Q: What does DFT-r2SCAN give for an isolated Mg solute atom in ditantalum nitride (P-31m)?
A: The heat of solution of magnesium on the tantalum sublattice is 0.67 eV, the Ta-site substitutional solution enthalpy of Mg at solute saturation is 0.84 eV, the volume change per Mg atom substituting for Ta is -0.3 Å^3 and the binding energy between a vacancy and substitutional magnesium on the tantalum site is 0.25 eV.